{"formula": "Ti3SiC", "sg": "Pnma", "case": "(001) surface, 5.9 Å film", "xc": "N12", "work function [eV]": 3.7}
{"formula": "SrMgAg2In2", "sg": "P-3m1", "case": "(11-20) surface, 9.4 Å film", "xc": "DFT-HSE06", "remark": "doubtful: it includes the strain energy of another functional's geometry", "surface energy γ [J/m²]": 0.7}
{"formula": "Ti5Ta5Si6", "sg": "Amm2", "case": "neutral Ti-on-Ta antisite (next to 5 Si, 6 Ta and 4 Ti), 32-atom cell", "xc": "DFT-r2SCAN", "density of states within about 0.4 eV of the Fermi energy [states/eV per atom]": 0.687}
{"formula": "IrPdGe2", "sg": "Pmn21, No. 31", "case": "(100) surface, thickness t = 3.6 Å", "xc": "DFT-r2SCAN", "density of states within about 0.2 eV of the Fermi energy [states/eV per atom]": 0.589}